Simulation summary

GGA-PBEsol predicts that Cd4MnSe4Te (I-4, #82) has a formation energy of -0.5 eV per atom. MS0 gives Au2BaHfSe4 (I222, #23) (remark: doubtful: it includes the strain energy of another functional's geometry) a formation energy of -1.1 eV per atom. TPSS gives K2TeF2Cl4 (I4/mmm) a formation energy of -1.6 eV per atom. GGA-PBEsol gives Hf5N3Si2 (R-3m, #166) a formation energy of -1.4 eV per atom. PET-MAD-S 1.6 (machine-learned potential) gives Au2SeSiTe3Zn (P1, #1) a formation energy of -0.1 eV per atom. PET-OMAD-S+D3(BJ) (machine-learned potential) predicts that Hf4S10Sn (C2/m, #12) has a formation energy of -1.5 eV per atom. r²SCAN gives Ba2CoKN (P4/mmm, #123) a formation energy of 0.2 eV per atom. HSE06 gives Sc2In2GaN5 (R-3m) a formation energy of -0.7 eV per atom. HSE06 predicts that SrMoO4 (I4/mcm) (remark: doubtful: it includes the strain energy of another functional's geometry) has a formation energy of -2.5 eV per atom. In the lab, SrMoO4 (I41/a) shows a formation enthalpy of -370 kcal/mol (298 K). GGA-PBEsol gives InSnTi6 (Pmm2, #25) a formation energy of -0.3 eV per atom. GGA-PBEsol predicts that F6PdRu (P312, #149) has a formation energy of -1.5 eV per atom. PET-OMat-S (machine-learned potential) predicts that Sn2Te6Ti (R-3, #148) (R3 ordering, 33% unlike pairs) (remark: doubtful: it includes the strain energy of another functional's geometry) has a formation energy of -0.3 eV per atom. r²SCAN predicts that CCr2GeLaSi (P4mm, #99) has a formation energy of -0.4 eV per atom. PET-OMAD-S (machine-learned potential) gives Pd6SbTl (P4/mmm, #123) a formation energy of -0.3 eV per atom. r²SCAN predicts that Ga4HfSc (F-43m, #216) has a formation energy of -0.5 eV per atom. GGA-PBEsol gives Al2S2Se2Zn (P-4, #81) a formation energy of -0.9 eV per atom. MACE-MPA-0 (machine-learned potential) gives PuSi3 (P4/mmm, #123) a formation energy of -0.4 eV per atom. r2SCAN+D3(BJ) gives C2H6S6 (P21/c) a formation energy of 0.0 eV per atom. MS-B86bl predicts that ordered Hf0.8Zr0.2Co (P4/mmm, #123) (remark: doubtful: it includes the strain energy of another functional's geometry) has a formation energy of -0.5 eV per atom. r²SCAN predicts that CdO7S2 (P-1, #2) (remark: doubtful: it includes the strain energy of another functional's geometry) has a formation energy of -1.5 eV per atom. MACE-MPA-0 (machine-learned potential) gives ordered Ga0.75In0.25As (P3m1, #156) a formation energy of -0.3 eV per atom. r²SCAN gives CdPb3S4 (P4/mmm, #123) a formation energy of -0.7 eV per atom. PET-MAD-S 1.6+D3(BJ) (machine-learned potential) gives BaFSe2Y (P4/mmm, #123) a formation energy of -2.9 eV per atom. r²SCAN predicts that MgSe3Si (C2/c, #15) has a formation energy of -0.8 eV per atom. PET-OMAD-S (machine-learned potential) gives Se4SrY2 (P2/m, #10) a formation energy of -2.0 eV per atom. LDA gives Co6PdNi (Pmm2) (remark: doubtful: it includes the strain energy of another functional's geometry) a formation energy of 0.1 eV per atom. RPA@r2SCAN gives Co2NbRu2Ti (Imm2, #44) a formation energy of -0.1 eV per atom. GGA-PBEsol predicts that Ca3PSb (Pmmn, #59) has a formation energy of -1.1 eV per atom. GGA-PBEsol gives MoNb4Ta4 (I4/mmm, #139) a formation energy of 0.0 eV per atom. GGA-PBEsol gives Ba2MoO5 (I4mm) a formation energy of -2.5 eV per atom. optB86b-vdW predicts that Cu5La (F-43m, #216) (remark: doubtful: it includes the strain energy of another functional's geometry) has a formation energy of -0.1 eV per atom. When Cu5La (P6/mmm) is measured, the formation enthalpy is -75.7 kJ/mol (298 K). HSE06 gives TiTa2Mo (P4/mmm) (remark: doubtful: it includes the strain energy of another functional's geometry) a formation energy of -0.1 eV per atom.